Within HSEsol, Ca₁₂Al₁₄O₃₃ (space group I-4, tetragonal) is found to have a mean atomic volume of 14.2 Å³/atom.